Simulation summary

formula & symmetry & case & experiment & method & result \\
\hline
LiNiVO$_{4}$ (lithium nickel vanadate) & Imma, no. 74 & element: Li & - & the removal of an element (r2SCAN+U, with a rival that only a learned potential relaxed), in part estimated by learned potentials & energy above rivals with all the Li removed 115 meV per atom; energy above rivals once emptied of Li 115 meV per atom \\
BeFe$_{2}$Ge$_{3}$Ti$_{3}$ & Pmmn, no. 59 & - & - & r2SCAN+rVV10 & largest atomic moment 2.53 μB; magnetisation 0.44 T; size of the spin polarisation at Fermi level 5 %; lead of parallel spins over the best other order 10 meV per magnetic atom \\
AuCaF$_{5}$ & P-1, no. 2 & - & - & HSE06 hybrid DFT & calculated band gap 4.63 eV \\
NaSn$_{2}$Tl & C222$_{1}$, no. 20 & - & - & r2SCAN meta-GGA & density 6.15 g/cm³; energy above competing phases 44 meV/atom; cohesive energy 2.52 eV/atom; states at Fermi level 0.08 per eV per atom \\
ReF$_{4}$ (rhenium(IV) fluoride) & P2/c, no. 13 & - & - & r2SCAN+rVV10 & magnetic moment 0.00 μB/atom \\
LiLaO2 & P3m1 & - & - & r2SCAN meta-GGA & volume 15.6 Å³/atom \\
Ni$_{9}$O$_{10}$ & P-3m1, no. 164 & - & - & r2SCAN+U & density 6.55 g/cm³ \\
B$_{2}$EuOs$_{2}$ & Fddd, no. 70 & - & - & r2SCAN meta-GGA & volume 15.0 Å³/atom \\
Mn2Cu3Ge & P63/mmc & - & - & r2SCAN meta-GGA & formation energy -0.12 eV/atom \\
ClRb$_{5}$S$_{2}$ & Pnma, no. 62 & - & - & r2SCAN+rVV10 & density 3.20 g/cm³; energy above competing phases 62 meV/atom; cohesive energy 2.88 eV/atom \\
CuAuS4 & P21/m & - & - & r2SCAN+rVV10 & density 5.68 g/cm³; cohesive energy 3.48 eV/atom \\
ILaTe & Pnma, no. 62 & - & - & DFT (PBE) & magnetic moment 0.00 μB/atom \\
Nb$_{5}$O$_{12}$ & I-4, no. 82 & - & - & r2SCAN meta-GGA & density 4.73 g/cm³; energy above competing phases 22 meV/atom; cohesive energy 6.75 eV/atom; states at Fermi level 0.10 per eV per atom \\
B$_{2}$Re$_{3}$U & P6/mmm, no. 191 & - & - & r2SCAN meta-GGA & shear modulus 42 GPa; Young's modulus 121 GPa \\
alpha-SnS & Pnma & - & smallest direct gap 1.3 eV (orthorhombic, approximate) & HSE06 hybrid DFT & calculated least direct gap 1.70 eV \\
Y$_{2}$Cr$_{3}$O$_{12}$ (yttrium chromate(VI)) & R32, no. 155 & - & - & r2SCAN+U & formation energy -2.38 eV/atom \\